{"formula": "the reaction RhCl(CO)* → RhCl* + CO* on Rh(211) precovered with 15.0 O per nm²", "case": "1.07 nm² cell", "xc": "r2SCAN+rVV10//rev-vdW-DF2", "remark": "the same calculation in rev-vdW-DF2 missed its lab check on clean surfaces' barriers; the surface itself rearranges; the layer rearranges into a higher form than its reference, and a lower one may exist; an adsorbed state may be short-lived; the search may have missed a lower arrangement of the layer; the slab's lower magnetic state isn't used", "reverse barrier referenced to the products adsorbed separately [eV]": 2.09}
{"formula": "Ca₅Zr₄O₁₃ member of the Ruddlesden-Popper homologous series", "case": "unstressed polar Cmc2₁ phase, ideal Ruddlesden-Popper axes with a ≤ b", "xc": "PBEsol on r2SCAN+rVV10 geometries", "remark": "not checked against measurements", "site-averaged aa component of the Ca Born effective charge tensor [e]": 2.40, "average Born dynamical charge of Ca along b [e]": 2.40, "Born effective charge along c averaged over all Ca ions [e]": 2.43, "site-averaged aa component of the Zr Born effective charge tensor [e]": 5.79, "average Born dynamical charge of Zr along b [e]": 5.79, "Born effective charge along c averaged over all Zr ions [e]": 5.45}
{"formula": "ZrN/Ga₀.₆₇Sc₀.₃₃N/ZrN stack in short circuit ((0001)-oriented wurtzite film, N-terminated (111) electrodes)", "case": "film thickness 8 cation layers, ordered zigzag chains of the minor cation, B1-ZrN constrained to the film's in-plane lattice, abrupt junctions, one domain, polarization towards the junction considered", "xc": "r2SCAN+rVV10", "remark": "not checked against measurements; an electrode reconstructed", "2D density of Ga(film)···N(electrode) close contacts [per nm²]": 7.0, "shortest contact distance between film Ga and electrode N atoms [Å]": 1.98, "average Ga–N contact length (Ga in the film, N in the electrode) [Å]": 1.98, "2D density of Sc(film)···N(electrode) close contacts [per nm²]": 3.5, "shortest contact distance between film Sc and electrode N atoms [Å]": 2.11, "average Sc–N contact length (Sc in the film, N in the electrode) [Å]": 2.11}
{"formula": "Co(CH₂CHCH₂)(CO)₃/Si-terminated CoSi₂(111) with an Cl precoverage of 8.1 nm⁻²", "case": "slab cell with a surface area of 1.49 nm²", "xc": "optB88-vdW//rev-vdW-DF2", "remark": "the same calculation in rev-vdW-DF2 missed its lab check on clean surfaces; the surface itself rearranges", "E_ad (negative = bound) [eV]": -0.59, "E_ads − E_ads(clean surface), positive if weaker [eV]": 0.10}
{"formula": "ruthenium(0001) carrying a quarter monolayer of oxygen in hcp hollows, (2×2)", "case": "band of the C-C stretch of CH bonded to two C and Ru (mixed with the bend of CH bonded to two C and Ru; skeletal bend at Ru bonded to two C and 9 Ru; the 4th highest in wavenumber of 4 such; one mode per cell) at the reacting site after the step RuCp2 → Ru(C5H5)* + C5H5*, 1.0 nm² per periodic cell", "xc": "PBEsol", "remark": "the product may have lower forms", "mean bond distance of the stretching bonds [Å]": 1.462}
{"formula": "Si(100)-2×1 saturated with one OH and one H per dimer (OH groups aligned on one side of the row)", "case": "band of the Hf-O stretch of O bonded to Hf and Si (mixed with the motion of the slab's own bonds; Si-O stretch of O bonded to Hf and Si; one mode per cell) at the reacting site after the step O-H* + Hf(NEtMe)4 → O-Hf(NEtMe)3* + HNEtMe, 1.2 nm² per periodic cell", "xc": "rev-vdW-DF2", "remark": "the product may have lower forms", "mean bond distance of the stretching bonds [Å]": 1.970}
{"formula": "aluminum arsenide", "sg": "No. 216", "case": "recoiling Al atom, primary knock-on atom with 4 bonds to As, initial kinetic energy 10.9 eV, directed along [0.27 -0.77 1], 48° from head-on with a bonded neighbor, aimed 1.0 Å wide of the Al atom 3.9 Å ahead, one 144-atom simulation at 0 K", "xc": "r2SCAN molecular dynamics", "ΔE_pot at 35.69 fs (relative to the pristine crystal) [eV]": 5.48, "ΔE_pot at 55.44 fs (relative to the pristine crystal) [eV]": 7.36, "ΔE_pot at 83.64 fs (relative to the pristine crystal) [eV]": 8.30, "ΔE_pot at 122.59 fs (relative to the pristine crystal) [eV]": 8.86, "ΔE_pot at 181.03 fs (relative to the pristine crystal) [eV]": 7.68, "ΔE_pot at 273.56 fs (relative to the pristine crystal) [eV]": 7.72}
{"formula": "Ti at an W site in a-W₆₄B₂₀N₁₆", "case": "averaged over sites", "xc": "r2SCAN", "remark": "not checked against measurements; a learned potential made the glass", "E_sub with μ_Ti and μ_W set to the bulk elements [eV]": -1.27}
{"formula": "sapphire (alumina)", "case": "Ga_Al–C_Al pair, charge 0, spin 1/2, about C1 symmetry, nucleus: Ga with 6 O at 1.79 to 2.23 Å, part of the defect, 3.18 Å from the atom with the most spin", "xc": "DD-PBE0 on HSE06 geometries", "remark": "this charge is never the stable one; the isotropic part lacks core polarization", "⁶⁹Ga isotropic hyperfine coupling [MHz]": 54.2, "axial hyperfine coupling constant b of ⁶⁹Ga (with A∥ = a + 2b) [MHz]": 3.02}
{"formula": "B occupying a subsurface interstitial site under the tetragonal MoSi₂(110) surface with mixed Mo/Si termination", "case": "energetically most favourable site up to 2.15 Å into the slab, at 1.9 B atoms per square nanometre", "xc": "rev-vdW-DF2", "remark": "this method missed its lab check on pure metals; metastable, as a structure with a displaced host atom lies lower", "incorporation energy of B with μ_B = E(BH₃) − 3/2 E(H₂) (gas-phase molecules, negative when exothermic) [eV]": -0.37, "relative energy vs. surface B [eV]": -0.02}
{"formula": "non-crystalline In–Ga–Zn oxide with [In]:[Ga]:[Zn] = 2:1:2", "case": "Ga atom (bonded to 5 O; 3.85 Å from the defect) at an O vacancy (charge +2; the missing O was bonded to 2 In and 1 Zn; nearest metals In at 2.3 Å, Zn at 2.6 Å, Zn at 2.8 Å, In at 2.9 Å and Zn at 3.2 Å)", "xc": "r2SCAN", "remark": "not checked against measurements; a learned potential made the glass; without the cell's charged background, about 0.2 eV higher per unit of positive charge; with the core hole its sign may differ", "initial-state gallium 1s core-electron binding energy minus its mean value in the film without defects [eV]": -0.34, "initial-state Ga 1s core-level shift (CLS) from the same atom's binding energy in the pristine structure [eV]": -0.19}
{"formula": "excess Au atom in non-crystalline SiO₂", "case": "averaged over the lowest-energy site in each cell", "xc": "r2SCAN+rVV10 on r2SCAN geometries", "remark": "not checked against measurements; a learned potential made the glass; inside a band", "trap level E_t − E_v (2+/+) [eV]": -0.64}